First-principles data

Task: estimate the RPBE on rescaled r²SCAN geometries result for cleavage fracture on (110) planes in Al₃Ta in I4/mmm (D022 structure, with a stepped cut in a cell of 5.42 × 8.50 Å) (remark: not checked against measurements).
Answer: ideal work of separation to form two relaxed surfaces in the most favorable configuration found with r2SCAN 3.39 J/m^2

Q: What does HSE06 on r²SCAN geometries give for an O atom (bonded to 1 In and 2 Ga; 3.59 Å from the defect) at an O vacancy holding one H (charge -1; as H on metal; the missing O was bonded to 1 In and 2 Ga; nearest metals Ga at 1.8 Å, Ga at 2.0 Å, In at 2.5 Å, Zn at 3.3 Å and Ga at 3.4 Å) in amorphous indium gallium zinc oxide with an atomic ratio of In:Ga:Zn = 1:4:1 (remark: such values missed their lab check; a learned potential made the glass; it may ionize in a larger cell; metals trap two of the electrons, and in HSE06 such forms are almost never as stable as charge +1)?
A: The C_Q(¹⁷O) is 5.49 MHz.

Task: estimate the DFT (r2SCAN) result for Zr-doped Al Σ5 (310)[001] symmetric tilt grain boundary (fcc) (most stable site, one solute atom per 1.01 nm²) (remark: may depend on the cell's size).
Answer: shortest Zr-Al distance from the solute 2.90 Å and Voronoi volume of the Zr solute 20.1 Å3

Task: estimate the r²SCAN+rVV10 result for a gain peak (mostly the O-H stretch of hydrogen-bonded OH bonded to Si) in the infrared difference spectrum (after less before, reacting groups only, field normal to the surface, 20 cm-1 line width) of the step O-SiMe3* + HfCl4 → O-HfCl3* + SiMe3Cl (earlier: SiMe3(NMe2) binds at O-H and loses NMe2 as HNMe2) on alpha-cristobalite SiO₂ (101) surface carrying 4.9 × 10¹⁴ single silanols/cm² (1.6 nm² cell) (remark: such values missed their lab check in r2SCAN+rVV10; the product may have lower forms).
Answer: harmonic frequency ω 3635 cm-1

Q: What does DFT-PBEsol give for polar orthorhombic (Pca21) ZrO₂ with N on 3.12% of the anion sites and Cl on 3.12% of the anion sites (stress-free, Zr32O60N2Cl2 cell, uniform polarization reversal with the polar and spacer layers swapping roles) (remark: the same calculation in r2SCAN+rVV10 missed its lab check; real films switch at far lower fields)?
A: The intrinsic coercive field for forward switching, from the steepest slope of the energy path is 10.1 MV/cm and the E_c (intrinsic, max. path slope, backward) is 1.4 MV/cm.

Q: What does r²SCAN ΔSCF give for a Ga atom (with a share of the trapped electrons; neighbours O at 1.90, 1.91, 1.94 and 2.24 Å; nearest metal Ga at 2.76 Å; 1.72 Å from the defect) at an O vacancy with one H 2.4 Å away (charge -1; as H on metal; the missing O was bonded to 3 Ga; the metals nearest to the vacant site are Ga at 1.5 Å, Ga at 1.7 Å, Ga at 2.1 Å, Ga at 3.1 Å and Zn at 3.4 Å) in a-GaZnO (Ga:Zn = 5:1) (remark: not checked against measurements; a learned potential made the glass; metals trap two of the electrons; without the cell's charged background, about 0.2 eV higher per unit of positive charge)?
A: The Ga 2p core-level binding energy shift relative to the Ga average in the defect-free film is -0.44 eV.

Q: What does HSE06 ΔSCF on r²SCAN+rVV10 geometries give for a Zr atom (bonded to 4 N, and to O of the surface) of intact adsorbed Zr(NEtMe)4 on am-Al₂O₃ with a surface OH concentration of 7.2 per nm² (coverage 0.45 per nm²) (remark: its lab check passed, but had no case like this; one small patch, and a learned potential made the glass; the surface is metastable, as it has a lower form; its calibration, in a metal, may not carry over; at best metastable, as a reacted form is lower; a bond of the surface opens; less sure for a transition metal in a compound)?
A: The binding energy E_b of the zirconium 3d5/2 level with respect to the vacuum level of the surface without adsorbates (calibrated to one measured line) is 185.97 eV.

Q: What does r²SCAN molecular dynamics give for one impact of a neutral 25 eV Ar atom on aminated monoclinic HfO2(001), with 3.8 bridging NH2 and 3.8 bridging OH per nm², after adding 3.8 HF per nm² (incident along the normal, on a line that passes 0.12 Å from F 0.3 Å above the top and 1.94 Å from Hf 0.8 Å below the top, slab at 0 K, depths below the host's highest atom, negative above it) (remark: the total energy wasn't well conserved; one trajectory, not a mean)?
A: The potential energy gain after 1.2 fs is -0.03 eV, the potential energy gain after 7.1 fs is 0.00 eV, the potential energy gain after 13 fs is 0.61 eV, the potential energy gain after 19 fs is 5.11 eV, the potential energy gain after 22.7 fs is 9.20 eV and the potential energy gain after 29.2 fs is 9.32 eV.

Q: What does r²SCAN+rVV10 give for the reaction Zr-O + HBr → Zr-Br + H-O of one molecule with one Zr-O bond in glassy ZrO₂ (at one 1.96 Å bond picked for a low transition state, with the attacked Zr bonded to 6 O, and the leaving O to 2 Zr at an angle of 146° to the bond, with the molecule beside it, before it reacts) (remark: a learned potential made the glass; other bonds change too)?
A: The Bader charge on the attacked Zr atom is 2.62 e, the leaving O Bader charge is -1.33 e, the atoms-in-molecules (AIM) net charge of the molecule's bromine is -0.14 e and the Bader charge on the transferred H atom is 0.14 e.

Task: estimate the HISS result for Au on Ga's site in zinc-blende GaAs in F-43m (net spin 3 μB at charge +1 and 2 μB at charge 0) (remark: the spin is unsure).
Answer: configuration coordinate displacement ΔQ for the +1/0 transition 2.82 amu^½ Å and largest atomic displacement between the +1 and 0 charge states 0.12 Å

Q: What does one-shot HSE06 on r²SCAN+rVV10 orbitals and geometries give for a free-standing (110) film of 6 cation layers cut from rutile (P42/mnm) SnO2 (2×1 cell, bare, doped with 2 N for O and 1 O vacancy per 43 Å² cell, dopants in the middle layers) (remark: not checked against measurements)?
A: The N solution energy E_sol (NH₃ as source, H₂O as by-product) is 2.741 eV per N.

Q: What does HSE06 on r²SCAN geometries give for an O atom (bonded to 1 In, 1 Ga and 1 Zn; 2.83 Å from the defect) at interstitial H (charge -1; as a hydroxyl; nearest metals Ga at 2.3 Å, Zn at 2.4 Å, In at 3.0 Å, Ga at 3.1 Å and In at 3.1 Å) in amorphous indium gallium zinc oxide with an atomic ratio of In:Ga:Zn = 1:1:2 (remark: such values missed their lab check; a learned potential made the glass; it may ionize in a larger cell; metals trap two of the electrons, and in HSE06 such forms are almost never as stable as charge +1)?
A: The C_Q(¹⁷O) is 5.51 MHz.

Task: estimate the rev-vdW-DF2 result for Al(CH3CH(CH2)CH3)3 adsorbed on Al-terminated RuAl(100) precovered with 13.6 O per nm² (1.61 nm² cell) (remark: the surface itself rearranges; the layer rearranges into a lower form than its reference; an adsorbed state may be short-lived; the search may have missed a lower arrangement of the layer; may include a further rebuilding of the surface).
Answer: net Bader charge of the adsorbate 0.30 e, adsorption-induced work function change 0.12 eV and harmonic ν_max of the adsorbate 3014 cm-1

Q: What does PBEsol ΔSCF on r²SCAN+rVV10 geometries give for an F atom (bonded to S; one of 5 alike) of intact adsorbed SF6 on bare β-Si3N4(0001) (coverage 0.67 per nm²) (remark: its lab check passed, but had no case like this; the surface is metastable, as it has a lower form; at best metastable, as a reacted form is lower; less sure, as electrons probably drifted into a level that the hole pulls down)?
A: The binding energy E_b of the fluorine 1s level with respect to the vacuum level of the surface without adsorbates (calibrated to one measured line) is 693.94 eV.

Q: What does r²SCAN+rVV10 on r²SCAN geometries give for cleavage fracture on a (111) plane decorated with Sc_Ir substitutional defects in Ir in Fm3̄m (3.91 Sc per nm² or 1 per 4 primitive cells of the plane, neutral cell, cut between atomic planes 2.22 Å apart) (remark: not checked against measurements)?
A: The change in work of separation per Sc solute atom vs. the undoped crystal, without surface relaxation is -0.02 eV, the ideal cleavage strength (rigid separation, estimated at the opening where the r2SCAN stress peaks) is 42.7 GPa and the peak traction change Δσ_max/σ_max,0 relative to the pure crystal (estimated at the r²SCAN peak opening) is -5.2 %.

Task: estimate the optB88-vdW on rev-vdW-DF2 geometries result for an ordered monolayer of the silanetriol C18H40O3Si (O-H* + R-Si(OH)3 → O-Si(OH)2R* + H2O, R = octadecyl) on Si(111), with one OH on each top Si atom (3.91 molecules per nm², 2 per cell) (remark: not checked against measurements; the silanes aren't cross-linked).
Answer: ΔE_rxn per molecule (vs uncoated surface + gas, negative if favourable) -2.95 eV